{"formula": "ScHf9N12", "sg": "C2/m, #12", "xc": "r2SCAN meta-GGA", "volume [Å³/atom]": 12.4}
{"formula": "Sc5Ti2B8C2H2", "sg": "R-3m, #166", "xc": "r2SCAN meta-GGA", "volume [Å³/atom]": 9.9}
{"formula": "Ca4Bi2O", "sg": "Pnma, #62", "xc": "r2SCAN meta-GGA", "volume [Å³/atom]": 26.5}
{"formula": "CaPt", "sg": "Pnma", "xc": "r2SCAN meta-GGA", "volume [Å³/atom]": 22.8}
{"formula": "Zr2N2Po", "sg": "I4/mmm, #139", "xc": "r2SCAN meta-GGA", "volume [Å³/atom]": 18.1}
{"formula": "Mo12C", "sg": "P4/nmm, #129", "xc": "r2SCAN meta-GGA", "volume [Å³/atom]": 14.8}
{"formula": "Mg5Cd3Hf4O16", "sg": "C2", "xc": "r2SCAN+rVV10", "volume [Å³/atom]": 12.4}
{"formula": "(CH4)8(CS2)", "sg": "P1", "xc": "r2SCAN+rVV10", "volume [Å³/atom]": 10.0}
{"formula": "Zr5Sb4", "sg": "P63/mcm", "xc": "GGA-PBEsol", "volume [Å³/atom]": 21.5}
{"formula": "Sr3In", "sg": "Fm-3m, #225", "xc": "r2SCAN meta-GGA", "volume [Å³/atom]": 40.0}
{"formula": "RbBa2AsO", "sg": "Pnma, #62", "xc": "r2SCAN+rVV10", "volume [Å³/atom]": 29.9}
{"formula": "Zn2Fe7O12", "sg": "I4_1/amd, #141", "xc": "r2SCAN+U", "volume [Å³/atom]": 10.8}
{"formula": "Zr2ON2", "sg": "Pbca, #61", "xc": "r2SCAN meta-GGA", "volume [Å³/atom]": 13.1}
{"formula": "Sc10GeN9", "sg": "P4mm, #99", "case": "non-spin-polarized", "xc": "r2SCAN meta-GGA", "volume [Å³/atom]": 12.7}
{"formula": "TiNbWBi", "sg": "P4/nmm", "xc": "r2SCAN meta-GGA", "volume [Å³/atom]": 20.5}
{"formula": "La2AgPO2", "sg": "C2/m", "xc": "r2SCAN meta-GGA", "volume [Å³/atom]": 22.6}
{"formula": "Ba10Ca4MnMo5O30", "sg": "I4/m, #87", "xc": "r2SCAN+U", "volume [Å³/atom]": 14.6}
{"formula": "Ta4Pt3Te6S8", "sg": "P-3, #147", "xc": "r2SCAN meta-GGA", "volume [Å³/atom]": 23.6}
{"formula": "Li2Sr3B26", "sg": "Cmmm, #65", "xc": "r2SCAN meta-GGA", "volume [Å³/atom]": 9.8}
{"formula": "Y7TcSi8O28", "sg": "P1, #1", "xc": "r2SCAN meta-GGA", "volume [Å³/atom]": 12.7}
{"formula": "NiZrTe2", "sg": "P3m1", "xc": "r2SCAN meta-GGA", "volume [Å³/atom]": 26.9}
{"formula": "BeZn2", "sg": "P4/mmm, #123", "xc": "OFR2", "volume [Å³/atom]": 13.4}
{"formula": "KIr3B2", "sg": "P-3c1, #165", "xc": "r2SCAN+rVV10", "volume [Å³/atom]": 21.9}
{"formula": "VRe2N2", "sg": "P6_3/mmc, #194", "xc": "r2SCAN meta-GGA", "volume [Å³/atom]": 10.3}